Simulation summary

## monoclinic ZrO2 (space group P21/c), Bi on Zr's site, charge 0, spin 1/2, about C1 symmetry, nucleus: Bi with 7 O at 2.13 to 2.43 Å, part of the defect and with the most spin
PBEsol on HSE06 geometries results
remark: this charge is never the stable one; the isotropic part lacks core polarization
isotropic ²⁰⁹Bi hyperfine coupling a: 24529 MHz
axial ²⁰⁹Bi hyperfine coupling b (A∥ = a + 2b): 19.4 MHz

## beta-Si3N4 (space group P63/m), Bi on Si's site, charge 0, spin 1/2, about Cs symmetry, nucleus: Bi with 4 N at 2.09 to 2.11 Å, part of the defect, 2.11 Å from the atom with the most spin
PBEsol on HSE06 geometries results
remark: this charge is never the stable one; the isotropic part lacks core polarization
isotropic ²⁰⁹Bi hyperfine coupling a: 22504 MHz
axial ²⁰⁹Bi hyperfine coupling b (A∥ = a + 2b): -19.1 MHz